First-principles data

1. isolated neutral Cr–Ag diatomic system, lowest electronic state found, relative to the separate atoms: scalar-relativistic ωB97M-V (remark: not checked against measurements) interaction energy ΔE_int at 2 Å 0.630 eV, interaction energy ΔE_int at 2.2 Å -0.709 eV, interaction energy ΔE_int at 2.4 Å -1.229 eV
2. amorphous InGaZnO4 surface with OH at an areal density of 6.9 nm⁻², surface Ga atom (bonded to 4 O, and to N of the adsorbate; 1.1 Å below the adsorbate-free surface's top heavy atom) beside the adsorbed product of the step O-In(NMe2)2* + H2O → O-In(NMe2)(OH)* + HNMe2 (earlier: In(NMe2)3 monomer binds at O-H and loses NMe2 as HNMe2), coverage 0.86 per nm²: r²SCAN+rVV10 (remark: one small patch, and a learned potential made the glass; the surface is metastable, as it has a lower form; the product may have lower forms) d_min(Ga–O) 1.86 angstrom, longest Ga–O bond 2.03 angstrom, length of the Ga-N bond to the adsorbed species 2.01 angstrom